Within EAM (force field), TiMo2 [Cmmm] is found to have a bulk modulus of 201 GPa.
Cu3 P1 S4 [P-43m] was studied in PET-OMAD-S (machine-learned potential), where its bulk modulus equals 94 GPa.
Experiment gives CuGaSe2 (I-42d) a bulk modulus of 71 GPa (chalcopyrite). Within DFT-PBEsol, chalcopyrite CuGaSe₂ is found to have a bulk modulus of 71 GPa.
Al3 Nb2 W1 [R-3m] was studied in DFT-PBEsol, where its bulk modulus equals 178 GPa.
Ba2 O6 Rh1 Ta1 [Fm-3m] was studied in DFT (LDA), where its bulk modulus equals 202 GPa.
Al2 Cu1 Ni1 [R3m] was studied in PET-OMat-S (machine-learned potential), where its bulk modulus equals 122 GPa.
Within PET-OMAD-S (machine-learned potential), Ca3 Cd2 Pt4 Y1 [C2] is found to have a bulk modulus of 86 GPa.
Within PET-OMat-S (machine-learned potential), Al1 Co1 Ir1 Ti1 [F-43m] is found to have a bulk modulus of 193 GPa.